Calculated properties

According to PBE plus HSE06's difference at one k-point, with HSE06 band edges, O in 4 µm of silicon, doped to 5e14 cm⁻³ has an Et − Ev of the first level of 0.838 eV and a trap depth Ec − Et of the last level of 0.317 eV.